{"compound": "wurtzite OZn", "space_group": "#186", "system": "zinc-site lithium neighboring zinc-site lithium, charge -1, spin 1/2, about C1 symmetry, nucleus: Zn with 4 O at 1.93 to 1.99 Å, 3.55 Å from the atom with the most spin", "method": "r2SCAN on HSE06 geometries", "eQV_zz/h (⁶⁷Zn) [MHz]": -8.82, "spin density integrated over the atom's Voronoi cell [electrons]": 0.001}
{"compound": "GaInO4Zn", "space_group": "#10", "system": "indium vacancy defect neighboring oxygen-site nitrogen, Ga and Zn ordered in rows, charge +1, spin 1/2, on the In site with 6 O at a mean 2.19 Å and the O site with 1 Ga and 3 In at a mean 2.15 Å, about C1 symmetry, nucleus: Zn with 4 O at 1.93 to 2.16 Å, 3.84 Å from the atom with the most spin", "method": "r2SCAN on HSE06 geometries", "eQV_zz/h (⁶⁷Zn) [MHz]": 30.2, "spin density integrated over the atom's Voronoi cell [electrons]": 0.003}